Simulation summary

[HSE06] monoclinic HfO2, N-Sn pair (N_i–Sn_Hf) (remark: N_i(-3) can rearrange into a lower defect; the host may rearrange around N_i(-3); N_i can rearrange into a lower defect): binding energy (positive if they attract) (Fermi level at the conduction band's bottom) = -2.13 eV
[HSE06] 4H-SiC, vacancy-Ti pair (V_Si–Ti_Si) (remark: Ti_Si–v_Si(-1) can rearrange into a lower defect; Ti_Si–v_Si can rearrange into a lower defect; v_Si can rearrange into a lower defect): binding energy (positive if they attract) (Fermi level at mid-gap) = 0.19 eV